Calculated properties

## diffusion of the pair of substitutional In and a vacancy on Ni sites along the Σ3 (111)[1-10] symmetric tilt grain boundary in CsCl-type NiAl
PBEsol results
remark: not checked against measurements
ΔE_seg (reference: same defect in bulk NiAl, negative = segregation favored): -1.71 eV